First-principles data

[AK13] Cs3RbTe2 (P-4m2): electron band mass = 1.20 m₀
[MS1] RbNa2BN2 (I4/mmm, No. 139): electron band mass = 0.41 m₀